Calculated properties

With r2SCAN+SOC, we obtain for MnAg3Au4 in I4/mmm a magnetic anisotropy constant K of -0.30 MJ/m³, a magnetocrystalline anisotropy (MCA) of -0.26 meV per magnetic atom and a spin magnetization of 0.38 T.

Calculations on AuRh5Fe4 in P4/mmm, no. 123 with r2SCAN+SOC yield an orbital contribution to the Au magnetic moment with spins oriented along the c axis of 0.025 μB and a μ_orb of Au (spins ∥ a) of 0.018 μB.

With r²SCAN, we obtain for Ca3UO6 (tricalcium uranate) in P2_1/c, no. 14 a C46 of -2.0 GPa.

With HSE06, we obtain for orthorhombic VCaO3 a calculated E_g^dir of 1.76 eV.